GaAl2B2N5 [R3m]; HSE06; computed Eg^dir 5.029 eV
MgZn2O3 [I-4m2], under an applied pressure of 15 GPa; r2SCAN; volume per atom 10.8 A^3/atom
Cu2HgO3 [R-3m]; PBEsol; stiffness matrix element C33 306.0 GPa; stiffness matrix element C44 7.76 GPa; Poisson's ratio from the Hill-averaged bulk and shear moduli 0.451; longitudinal acoustic velocity (polycrystalline average) 4.350 km s⁻¹; polycrystalline transverse sound velocity 1.296 km s⁻¹; θD^el 195.7 K
15R-ZnS [R3m], +3.6% uniaxial strain along [11-20]; r2SCAN; unit cell dimension a 3.800 angstrom; c-axis length 46.49 angstrom; crystallographic density Dx 4.074 g/cm^3; average nearest-neighbor distance ⟨dNN⟩ 2.335 angstrom; smallest first-neighbour distance of sulfur 2.334 angstrom; largest S–ligand distance in the first coordination shell 2.356 angstrom; vs expt.: unstrained ZnS (15R, R3m): a = 3.82, c = 46.8 Å (hexagonal axes); unstrained ZnS (wurtzite, P63mc): density 4.1 g/cm³ (synthetic)
Ti2TaMo3 [Cmmm], +2% strain applied along the [100] axis; PBEsol (remark: without LO-TO splitting); highest phonon wavenumber at q = 0 (without LO–TO splitting) 260 cm⁻¹
KC2O2 [C2/m]; PBEsol; formation energy per atom -1.09 eV/atom
MgPt2Al [P4/mmm]; r2SCAN+rVV10; formation energy per atom -1.00 eV/atom
CaPdRuSiGe [C222_1]; r2SCAN; crystallographic density Dx 6.611 g/cm^3; average nearest-neighbor distance ⟨dNN⟩ 2.554 angstrom; unit cell dimension a 5.830 angstrom; unit-cell edge length b 10.30 angstrom; c-axis length 5.829 angstrom; average distance from Ge to its 5 nearest neighbors 2.500 angstrom
CuGe2Bi3 [Imm2]; vdW-DF2; formation energy per atom 0.14 eV/atom
RhGe2 [Fm-3m], lattice fixed to that of RhSn2; r2SCAN; average nearest-neighbor distance ⟨dNN⟩ 2.748 angstrom; average nearest-neighbor distance at the 4-coordinate Ge site 2.748 angstrom
VF2Cl2 [P2/c], under an applied pressure of 4.5 GPa; r2SCAN; total magnetic moment per atom 0.20 μB/atom
PdAlSn [F-43m]; LDA (remark: doubtful: it includes the strain energy of another functional's geometry); E_mix (ref. PdAl2 and PdSn2, both Fm-3m) 0.575 meV atom⁻¹
ScGaWO6 [P-31c], lattice fixed to that of ScInWO6; HSE06; lowest Γ-point phonon frequency excluding acoustic modes (imaginary reported as negative) -125.0 cm⁻¹
NbMoGe2 [Imm2]; PET-OMat-S (machine-learned potential); volume per atom 17.2 A^3/atom
CaAg4Zn2 [I4/mmm]; MACE-MPA-0 (machine-learned potential); bulk modulus K 61 GPa
LiSr2O6I [R-3]; PBEsol+D3(BJ); static εr 14.5
H3SBr [R3m], [1-100] axis strained by +3%, remaining dimensions unchanged; optB88-vdW (remark: without LO-TO splitting); highest phonon wavenumber at q = 0 (without LO–TO splitting) 2179 cm⁻¹
RbKLaYO4 [P2/m]; LDA; volume per atom 16.8 A^3/atom
ScNb2Mn3 [P4/mmm]; LDA (VWN); computed bandgap 0.00 eV
CsGaS2-mC16 [C2/c]; evGW@r2SCAN; computed bandgap 5.66 eV
Tl2SiCl6 [Fm-3m]; HSE06; crystallographic density Dx 4.454 g/cm^3; average nearest-neighbor distance ⟨dNN⟩ 2.501 angstrom; unit cell dimension a 9.895 angstrom; average nearest-neighbor distance at the 12-coordinate Tl site 3.508 angstrom
Bi2TaNbO8 [P2]; optPBE-vdW (remark: doubtful); average electron effective mass 1.58 m0
Rb2AlF6 [P-3m1], lattice fixed to that of K2AlF6; HSE06 (remark: without LO-TO splitting); highest phonon wavenumber at q = 0 (without LO–TO splitting) 583 cm⁻¹
MgCu2-type BaPt2; r2SCAN+rVV10; electronic DOS in a window of about ±0.2 eV centered on the Fermi energy 0.508 states/eV per atom
BaZnOSe [P6_3mc], lattice fixed to that of BaZnOS; evGW0@r2SCAN; computed bandgap 3.93 eV
MgScCu [Cmcm]; HISS; computed bandgap 0.00 eV
MgInAlO4 [R3m], +2% strain applied along the [0001] axis; MACE-MPA-0 (machine-learned potential); E_strain 2.797 meV atom⁻¹; axial stress under uniaxial loading (tensile positive) 3.891 GPa
HfTa2Ru3 [P4/mmm]; MS1; volume per atom 15.9 A^3/atom
BaCdCu2Zn [I-4m2]; r2SCAN; formation energy per atom -0.06 eV/atom
ordered Zr0.5Ti0.5S3 [Pm]; HLE17; computed Eg^dir 0.998 eV
SrLa2Al2 [Cmmm]; mBEEF; formation energy per atom -0.31 eV/atom
VGaO3 [R-3]; PBEsol; electronic DOS in a window of about ±0.2 eV centered on the Fermi energy 0.577 states/eV per atom; degree of spin polarisation around EF 99.96 %; largest on-site spin moment 1.555 μ_B